DFT results

Formula, System, Theory, Remark, Result
third intermediate in the aqueous cleavage of the Si-O bond of SiF3-OAl(OH)3⁻ (a cluster model of a silicate of Al) by OH⁻, "3 further explicit waters, etchant at 1 mol/L, associative path; at this point: adduct", ωB97M-V/SMD//B3LYP-D4, continuum solvation is poor at so high a charge, Si-O WBO (bond to leaving group) 0.52; IAO net charge q(Si) of the central atom 2.00 e; IAO charge on the leaving O -0.86 e
second intermediate in the aqueous cleavage of the Si-O bond of SiF3-OSn(OH)3 (a cluster model of a silicate of Sn) by HF, "3 further explicit waters, etchant at 1 mol/L, associative path; at this point: adduct", ωB97M-V/SMD//B3LYP-D4, -, Si-O WBO (bond to leaving group) 0.61; IAO net charge q(Si) of the central atom 2.07 e; IAO charge on the leaving O -0.84 e
the first transition state in the aqueous cleavage of the Si-O bond of Si(OH)2F-OSi(OH)3 (a cluster model of SiO2) by HF2⁻, "6 further explicit waters, etchant at 1 mol/L, associative path; at this point: Si-F forms and H transfer", ωB97M-V/SMD//B3LYP-D4, -, "Si-O WBO (bond to leaving group) 0.69; IAO net charge q(Si) of the central atom 1.96 e; IAO charge on the leaving O -1.02 e; WBI(Si–F, forming) 0.20"
third transition state in the aqueous cleavage of the Si-O bond of SiF3-OAl(OH)3⁻ (a cluster model of a silicate of Al) by HF, "3 further explicit waters, etchant at 1 mol/L, associative path; at this point: Si-O forms", ωB97M-V/SMD//B3LYP-D4, -, "Si-O WBO (bond to leaving group) 0.57; IAO net charge q(Si) of the central atom 2.06 e; IAO charge on the leaving O -0.88 e; WBI(Si–O, forming) 0.06"